Calculated properties

When the Mg_Cu–S_Cu defect pair in cubic copper (Fm-3m, No. 225) (108-site cell, d<sub>pair</sub> = 3.48 Å, site-to-site distance 3.57 Å, 4 host neighbors in common) is calculated with RPBE on rescaled r2SCAN geometries (remark: the same calculation in r2SCAN missed its lab check on indium's pairs in Cu and Ag), the binding energy E<sub>b</sub> (positive values indicate an attractive interaction) is -0.008 eV.